Simulation summary

Within optB88-vdW, antimony substituting for tin (SbSn) in monoclinic SnPtTe4 (P2/m, #10) (1 out of 4) is found to have a DOS within ~0.4 eV of EF of 0.410 states/eV per atom.

Within PBE+D3(BJ), As substituting for Se (site 3 of 3) in Ta2SSe3 (P3m1) (1 in 12) (remark: doubtful) is found to have a DOS within ~0.4 eV of EF of 0.647 states/eV per atom.

trigonal NbWS2Se2 (P3m1, #156) was studied in rev-vdW-DF2 (remark: doubtful), where its DOS within ~0.4 eV of EF equals 0.388 states/eV per atom.

monoclinic HfTaTiVSi8 (Cm, #8) was studied in r2SCAN, where its DOS within ~0.4 eV of EF equals 0.407 states/eV per atom.

Within r2SCAN, neutral oxygen at an interstitial site (O_i) in hexagonal ZnAg3 (P63/mmc, #194) (calculated in a cell of 24 atoms) (remark: doubtful) is found to have a DOS within ~0.4 eV of EF of 0.234 states/eV per atom.

Within r2SCAN, a neutral Zr-on-Hf antisite in HfZr3Nb2N6 (P-6m2) (48-atom cell) is found to have a DOS within ~0.4 eV of EF of 0.342 states/eV per atom.

Within r2SCAN+rVV10, Al substituting for W (site 1 of 3) in TaW3S4Se4 (P3m1) (1 in 9) is found to have a DOS within ~0.4 eV of EF of 0.314 states/eV per atom.

orthorhombic W3MoSi8 (Immm, #71) was studied in r2SCAN, where its DOS within ~0.4 eV of EF equals 0.099 states/eV per atom.

Tantalum substituting for tungsten (TaW) in hexagonal WN (P63mc, #186) (1 out of 18) was studied in PBEsol, where its DOS within ~0.4 eV of EF equals 0.651 states/eV per atom.

Within PBEsol, iron substituting for nickel (FeNi) (site 3 of 3) in hexagonal NiCu (P-6m2, #187) (20% Fe doping) (remark: doubtful: the cells may be in different spin or electronic states, so their differences needn't come from the stated change) is found to have a DOS within ~0.4 eV of EF of 0.987 states/eV per atom and a M_tot per cell of 3.785 μ_B.

Within PBE, orthorhombic VFeB2 (Amm2, #38) is found to have a DOS within ~0.4 eV of EF of 0.560 states/eV per atom, a spin polarisation near the Fermi level of -7.51 % and a largest atomic spin magnetic moment of 1.566 μ_B.

Within PBEsol, tetragonal SrPd2Ge2 (I4/mmm, #139) is found to have a DOS within ~0.4 eV of EF of 0.545 states/eV per atom.

Within PBEsol, indium substituting for germanium (InGe) in rhombohedral CdGeP2 (R3m, #160) (1 out of 7) is found to have a DOS within ~0.4 eV of EF of 0.235 states/eV per atom.

Within r2SCAN, bismuth substituting for tellurium (BiTe) in tetragonal Cd4Se3Te (P4/mmm, #123) (1 out of 4) is found to have a DOS within ~0.4 eV of EF of 0.241 states/eV per atom.

A15 Nb3Ge (Pm-3n) was studied in r2SCAN (remark: doubtful), where its DOS within ~0.4 eV of EF equals 0.967 states/eV per atom.

monoclinic HfTiSi4 (C2/m, #12) was studied in PBE, where its DOS within ~0.4 eV of EF equals 0.282 states/eV per atom.